First-principles data

1. TiF4 adsorbed on bare TiN(100), coverage 0.86 per nm², intact: r2SCAN+rVV10 shortest F_ads–Ti_surf bond distance 2.11 Å, shortest Ti_ads–N_surf bond distance 1.88 Å, largest-magnitude change in Ti-F bond length on adsorption (signed) 0.188 Å
2. HF/C54-TiSi₂(001), clean surface, coverage 0.64 × 10¹⁴ cm⁻², molecular state: optB88-vdW (remark: the thin slab distorts; the surface is metastable, as it has a lower form) shortest F_ads–Ti_surf bond distance 2.22 Å